rocksalt rubidium fluoride(1 1 0), terminated by half a layer of RbF over RbF, from the bulk band edges by HSE06 → IP 7.27 eV
Cs3SbS4·H2O (space group P21/c), (100) surface, ending in S over Cs, from the bulk band edges by r2SCAN+rVV10 → IP 5.36 eV